{"compound": "La2Rh2Zn", "space_group": "C2/c", "method": "HISS", "theoretical E_g [eV]": 0.00}